1. gas-phase dissociation GaMe3(NHMe2) → GaMe2(NHMe2) + CH3: r2SCAN-D4//ωB97X-D3(BJ) (remark: not checked against measurements) bond strength (BDE, 0 K) 3.09 eV
2. bilayer van der Waals heterostructure of ZrS₂ on GaSe in the antiparallel AbbA CbA configuration, sites lettered from the bottom, anions in capitals, strained to a common lattice: HSE06-D3(BJ) on r2SCAN+rVV10 geometries (remark: not checked against measurements; sensitive to the layer spacing, which this method didn't relax) ΔE vs. AbbA BaC stacking -19.72 meV per unit cell
3. 180° domain wall on (100) in polar orthorhombic (Pca21) HfO₂, with the tetragonal pattern reversed and the polar layers shifted by half a cell: GGA-PBEsol (remark: not checked against measurements) domain-wall energy 813.2 mJ/m², rigid-wall hopping barrier for one step, O staying in its cation tetrahedron 319.6 mJ/m², polarisation jump ΔP across the wall, oxygen not leaving its cation tetrahedron 108.7 μC/cm2
4. titanium nitride TiN [Fm3̄m, #225], sulfur interstitial migration, at rest S takes a site of N and pushes that atom out, under 1 bar each of H2S and H2, as if the solution stayed dilute and no compound formed: PBEsol + harmonic transition-state theory on rescaled r2SCAN geometries and vibrations (remark: not checked against measurements; the small cell strains the interstitial, raising its energy; the small cell strains the saddle, raising its energy) log₁₀[Φ/(atoms m⁻¹ s⁻¹)] at 100 °C -117.2, log₁₀[Φ/(atoms m⁻¹ s⁻¹)] at 400 °C -56.0, log₁₀[Φ/(atoms m⁻¹ s⁻¹)] at 800 °C -27.5
5. α-cristobalite SiO2(101) with 4.9 single silanols per nm², Hf atom (in Cl2H3HfN2; bonded to 2 N and 2 Cl, and to 2 O of the surface) of the adsorbed product of the step O-HfCl3* + N2H4 → O-HfCl2(NHNH2)* + HCl (earlier: HfCl4 binds at O-H and loses Cl as HCl), coverage 0.61 per nm²: PBEsol ΔSCF on r2SCAN+rVV10 geometries (remark: not checked against measurements; the product may have lower forms; less sure for a transition metal in a compound) Hf 4f7/2 BE shift from Hf with 4 bonded Cl neighbors in HfCl₄ vapor -1.66 eV
6. gaseous Nb(O)Me, name: methyloxoniobium: ωB97M-V without VV10//ωB97X-D3(BJ) total dipole moment 3.96 D
7. Ni(CO)₂(NH₃)⁺ + CO dissociation channel of isolated Ni(CO)₃(NH₃)⁺: ωB97M-V//ωB97X-D3(BJ) (remark: not checked against measurements; far from the other functionals; the double hybrid and the other functionals disagree) fragmentation energy at 0 K 0.60 eV
8. bare W(110), HfCl4 adsorbed on a full inhibitor layer of trimethylamine (bound by NMe3 → C3H8N* + ½ H2; 3.4 per nm²), 1.48 nm² cell: transition-state theory on rev-vdW-DF2//r2SCAN+rVV10 (remark: not checked against measurements; it binds more strongly between the inhibitors; rates may be too high at low temperature; with estimated vibrations) lg(k_des/s⁻¹), molecular desorption, T = 150 °C 12.9